Calculated properties

TiO₂ in the rutile structure with Ti partially replaced by Al and Ta (1 and 1, respectively, in 8 formula units) (coherent (101) epitaxy on IrO₂, most stable of the configurations tested, P1, ideal rutile setting, single-domain state at 0 K, strain held fixed) was studied in r2SCAN+rVV10 with PBEsol's Born charges and ε∞ (remark: this method missed its lab check; for one orientation of the dopants; r2SCAN+rVV10 missed a lab check of how strain shifts anatase's soft mode; undoped rutile TiO2 comes out much too soft), where its polarization induced by 1 MV/cm (normal to the film, in the softer sense) equals 9.68 μC/cm² and its energy density stored at 1 MV/cm (normal to the film, in the softer sense) equals 4.87 J/cm³.
the gas-phase reaction BH2(NMe2) → BH2 + NMe2 was studied in PBE0-D3(BJ), where its B-N distance to the leaving ligand in the reactant equals 1.384 Å, its total Wiberg-Mayer bond order to the leaving ligand equals 1.45, its relaxed force constant of the bond that breaks equals 692 N/m, its Bader charge on the leaving ligand in the reactant equals -0.69 e and its electronic dissociation energy to unrelaxed fragments equals 571 kJ/mol.
Within G₀W₀@r2SCAN + r2SCAN relaxation energies, cerium incorporated on the zirconium sublattice (Ce_{Zr}) in ZrO₂ (zirconium oxide) (P4₂/nmc, tetragonal) (remark: less sure for a partly filled d or f shell; the host's gap may be too narrow; not converged with the cell's size; not checked against measurements) is found to have a transition level above valence band (0/-1) of 3.69 eV.
An In atom (bonded to 6 O at 2.09 to 2.30 Å) in amorphous In-Ga-Zn-O (In:Ga:Zn = 10:1:1) (pristine, quenched model 3) was studied in r2SCAN with semicore states (remark: such values missed their lab check, which had only other elements; a learned potential made the glass), where its quadrupole coupling C_Q of ¹¹⁵In equals 204 MHz.
Within PBEsol ΔSCF on r2SCAN+rVV10 geometries, a Cl atom (bonded to Mo, and to 2 Co of the surface; one of 2 alike) of intact adsorbed MoCl5 on bare Co(0001) (coverage 1.19 per nm²) (remark: not checked against measurements; at best metastable, as a reacted form is lower) is found to have a core-level Cl 2p3/2 binding-energy shift (relative to Cl bonded to H in gaseous HCl, after adding the adsorbate-free surface's work function) of -3.41 eV.
An O atom (neighbours Ga at 1.81 Å (which has 4 O), Ga at 1.86 Å (3 O), In at 2.25 Å (6 O); 2.69 Å from the defect) at an O vacancy (charge +1; the missing O was bonded to 1 In, 1 Ga and 2 Zn; nearest metals Ga at 1.7 Å, Zn at 2.2 Å, In at 2.4 Å, Zn at 2.9 Å and Ga at 3.2 Å) in amorphous In-Ga-Zn oxide (In:Ga:Zn = 1:1:2) was studied in r²SCAN (remark: not checked against measurements; a learned potential made the glass; this form is never the stable one in HSE06), where its isotropic ¹⁷O hyperfine coupling equals -45.4 MHz, its principal ¹⁷O hyperfine value (smallest in size) equals -32.8 MHz, its principal ¹⁷O hyperfine value (middle in size) equals -33.3 MHz and its principal ¹⁷O hyperfine value (largest in size) equals -70.1 MHz.
Slip by [10-1] on (101) in SnO2 (P42/mnm) (between atomic planes 1.03 Å apart) was studied in HSE06 on r2SCAN geometries (remark: not checked against measurements), where its unstable stacking fault energy (relaxed only along the normal) equals 3527 mJ/m².
An O atom (bonded to 3 Ga at 1.81 to 1.89 Å) in amorphous Ga2O3 (defect-free, quenched sample 1) was studied in LAK on r2SCAN geometries (remark: such values missed their lab check; a learned potential made the glass), where its quadrupole coupling C_Q of ¹⁷O equals 4.54 MHz.
the elementary step *BO → *B + *O on the Si-terminated tetragonal MoSi₂(112) surface was studied in harmonic transition-state theory on rev-vdW-DF2 (remark: this method missed its lab check on barriers; the surface itself rearranges; an adsorbed atom has sunk below the surface; a lower path, on which other bonds change too, may exist), where its log10 of the backward rate constant in s⁻¹ (300 °C, per site at unit coverages) equals 0.1.
Within r²SCAN, an ordered alloy with Sc on 1 of 2 Ga sites in GaN (P63mc) (wurtzite structure, neutral GaScN2 cell of symmetry P3m1, Sc fills whole (0001) planes, in shear on (10-10) along [-12-10], other stresses relaxed) is found to have a volume change (at 21% shear strain) of -2.4 % and a volume change (at 24.5% shear strain) of -3.7 %.
The reaction Mo(CO)6 → MoC6O6(NH2)* (in which the surface's Si-N bond parts, with what it took from the surface in brackets) at a full inhibitor layer of methanesulfonic acid (bound by MeSO3H + NH2* → CH3SO3* + NH3; 3.4 per nm²), less one molecule per cell, on a-Si₃N₄ with an areal density of 4.3 per nm² for NH₂ and 4.3 per nm² for NH (1.16 nm² periodic slab, gas held at 10 Pa) was studied in transition-state theory on optB88-vdW//r2SCAN+rVV10 (remark: not checked against measurements; its edge-sharing tetrahedra may be unusually reactive; one patch of a glass that a learned potential made; the slab has a lower form; with estimated vibrations), where its log10 of the rate constant of the reaction from the adsorbed state in s⁻¹ (250 °C) equals -8.6.
Within detailed balance with unit sticking on rev-vdW-DF2, Al(CH3)F2 adsorbed on Mo(110) (remark: this method missed its lab check on binding energies; some starts fell apart, so it may be short-lived) is found to have a log10 of the desorption rate constant in s⁻¹ (200 °C) of -1.5, a log10 of the desorption rate constant in s⁻¹ (300 °C) of 1.7 and a log10 of the desorption rate constant in s⁻¹ (400 °C) of 3.9.